Calculated properties

Au3 Ca3 Mg2 (P6₃/mcm) | r2SCAN | electrons per atom (filled shells, Au 5d): 9.8 | band centre from the Fermi level (filled shells, Au 5d): -4.89 eV
Cr1 Mn2 Ru3 (C2/c) | r2SCAN | electrons per atom (filled shells, Cr 3d): 5.0 | band centre from the Fermi level (filled shells, Cr 3d): -1.99 eV | electrons per atom (filled shells, Mn 3d): 5.6 | band centre from the Fermi level (filled shells, Mn 3d): -2.93 eV | electrons per atom (filled shells, Ru 4d): 7.4 | band centre from the Fermi level (filled shells, Ru 4d): -2.80 eV